Computed values

1. Ba2H2O (space group Ibam), (121) surface: r2SCAN surface energy 0.33 J m⁻²
2. (100)-oriented In₅Lu₃O₁₂ surface (space group Ia-3d, no. 230): r2SCAN surface energy 1.13 J m⁻²